Simulation summary

## zinc oxide (ZnO), phosphorus atom occupying an oxygen lattice site, neutral, 1 unpaired electron
DFT (r2SCAN) results
P–Zn distance to the 2 nearest Zn neighbors: 2.24 Å
k_stretch(P–Zn) for the 2 nearest Zn atoms: 6.7 eV/Å²
P–Zn distance (3rd nearest Zn atom): 2.24 Å
k_stretch(P–Zn) for the 3rd nearest Zn: 7.3 eV/Å²
d(P–Zn) for the 4th nearest Zn atom: 2.26 Å
bond-stretching force constant k between P and its 4th closest Zn atom: 5.4 eV/Å²

## indium gallium zinc oxide (ZnInGaO4) (R3m), phosphorus atom occupying an oxygen lattice site, ordered model, (3 Ga + 1 Zn)-coordinated O site, charge +1, P relaxed off the site
hybrid DFT (HSE06) results
remark: its small supercell probably lowers the symmetry
minimum phosphorus–zinc separation within the combined coordination environment of P and its starting site: 3.16 Å
P–Zn bond-stretching force constant (closest Zn atom among the neighbours of P and of its original site): 0.8 eV/Å²